Simulation summary

Task: estimate the optB88-vdW//rev-vdW-DF2 result for the reaction cyclo[CCCHCHCH]* → CCHCHCHC* on Mo(110) precovered with 10.7 O per nm² (1.12 nm² cell) (remark: the same calculation in rev-vdW-DF2 missed its lab check on clean surfaces' barriers; the layer rearranges into a higher form than its reference, and a lower one may exist; the layer has a lower arrangement that the search missed; the barrier may be far too high, as the path may not begin at the reactant's lowest pose).
Answer: reverse activation barrier from the adsorbed product 1.25 eV

Task: estimate the r²SCAN+rVV10//rev-vdW-DF2 result for the reaction cyclo[C(C)CCHC(CC)CHCH]* → CCHC(CC)CHCHCC* on Ru(0001) precovered with 9.8 O per nm² (1.02 nm² cell) (remark: the same calculation in rev-vdW-DF2 missed its lab check on clean surfaces' barriers; the layer rearranges into a higher form than its reference, and a lower one may exist; an adsorbed state may be short-lived).
Answer: reverse activation barrier from the adsorbed product 0.91 eV